r²SCAN+rVV10 run on SiO2(101) surface (α-cristobalite) bearing 4.9 OH/nm² as single silanols, reaction O-ZnMe* + H → O-Zn* + CH4 (ligand's removal by a hydrogen atom; following O-H* + ZnMe2 → O-ZnMe* + CH4; the grafted Zn is bonded to one O of the surface), 1.63 nm² cell (remark: not checked against measurements) finished: activation barrier (from the adsorbed state) = 0.39 eV, transition-state energy (relative to the separated reactants) = 0.36 eV, reverse barrier (from the adsorbed products) = 1.98 eV, overall barrier (largest rise from any state to a later one, desorption included) = 0.39 eV
transition-state theory on r²SCAN+rVV10 run on bare α-Al2O3(0001), reaction WCl5 → WCl4* + Cl* (dissociative adsorption), 1.37 nm² cell (remark: this method missed its lab check on barriers) finished: log10 of the rate constant of crossing the barrier in s⁻¹ (from the adsorbed state, 100 °C) = 9.5, log10 of the rate constant of crossing the barrier in s⁻¹ (from the adsorbed state, 200 °C) = 10.1, log10 of the rate constant of crossing the barrier in s⁻¹ (from the adsorbed state, 300 °C) = 10.5, log10 of the rate constant of crossing the barrier in s⁻¹ (from the adsorbed state, 400 °C) = 10.7
HSE run on Sr and Ge co-doped wurtzite GaN (4.17% and 4.17% of cation sites, respectively), stress-free, one quasi-random Ga44Sr2Ge2N48 cell, single domain (remark: not checked against measurements) finished: elastic constant C11 = 337 GPa, elastic constant C12 = 128 GPa, elastic constant C13 = 100 GPa, elastic constant C33 = 366 GPa, elastic constant C44 = 92 GPa
r²SCAN molecular dynamics run on amorphous InGaZnO4 after 0.9 per nm² O-to-2 F replacements on the bare surface, recoil ejection of F from the surface, kick along the outward normal to the F atom, which has 1 F-In and 1 F-Ga bonds to the surface and is outermost, 1.16 nm² cell at 0 K, one trajectory after a recoil of 6.613 eV (remark: a learned potential made the glass) finished: magnetic moment within the F's atomic spheres (at 6.74 fs) = 0.00 μB, magnetic moment within the F's atomic spheres (at 14.35 fs) = 0.00 μB, magnetic moment within the F's atomic spheres (at 21.78 fs) = 0.00 μB, magnetic moment within the F's atomic spheres (at 32.32 fs) = 0.29 μB, magnetic moment within the F's atomic spheres (at 44.68 fs) = 0.42 μB, magnetic moment within the F's atomic spheres (at 58.57 fs) = 0.49 μB